Interstitial manganese (Mn_i) diffusion in In2O3 (bixbyite, +3 charge state, unpaired electrons: 4) was studied in HSE06 hybrid DFT (remark: r2SCAN's barrier changed by +0.40 eV from the smaller supercell to the larger, so it may not be converged in the cell's size; r2SCAN's value in the smaller cell, where this and the later corrections are taken, differs from the larger cell's by 0.40 eV; this method missed its lab check), where its E_mig for diffusion in three dimensions equals 0.74 eV. Interstitial aluminum (Al_i) diffusion in ZnTe (space group F-43m, no. 216) (zinc-blende, +1 charge state) was studied in r2SCAN meta-GGA, where its barrier to long-range migration in three dimensions equals 1.14 eV. Br migration by the interstitial mechanism in GaAs (zinc-blende, charge -1) was studied in RPA+ on r²SCAN's orbitals (remark: not checked against measurements), where its E_mig for diffusion in three dimensions equals 0.84 eV. Interstitial hydrogen (H_i) diffusion in CaF2 (fluorite-type, -1 charge state) was studied in HSE06 hybrid DFT (remark: this method missed its lab check), where its E_mig for diffusion in three dimensions equals 0.59 eV. Within HSE06 hybrid DFT, interstitial chlorine (Cl_i) diffusion in MgO (space group Fm-3m, no. 225) (rock-salt, +1 charge state) is found to have a barrier to long-range migration in three dimensions of 2.22 eV. Interstitial aluminum (Al_i) diffusion in CdTe (zinc-blende, +1 charge state) was studied in r2SCAN meta-GGA (remark: this method missed its lab check), where its E_mig for diffusion in three dimensions equals 0.58 eV. Within HSE06 hybrid DFT, W migration by the interstitial mechanism in ZrO2 (monoclinic, charge +2) (remark: this method missed its lab check) is found to have a diffusion barrier along [1 0 1] of 3.20 eV. Within r²SCAN on a learned potential's paths, Hf migration by the interstitial mechanism in half-Heusler HfPdSn (space group F-43m) (path: the easiest) is found to have a migration energy of 2.37 eV.